Formula & System & Theory & Remark & r(Si-H) at charge 0 [Å] & Silicon–hydrogen harmonic stretching wavenumber, charge state 0 [cm⁻¹] & Anharmonic Si–H stretching frequency, charge state 0 [cm⁻¹] & Harmonic ω(Si-D) at charge state 0 [cm⁻¹] & Anharmonic Si-deuterium stretching vibrational frequency in the 0 charge state [cm⁻¹] \\
\hline
Si dangling bond with two Si back bonds and one O back bond near the Si(001)/HfSiO$_4$ interface after H addition & 0.7 Å deep in Si, interface 1, top HfSiO$_4$/Si(001) interface & r2SCAN meta-GGA & one site in one model; this method missed its lab check & 1.483 & 2210 & 2142 & 1590 & 1555 \\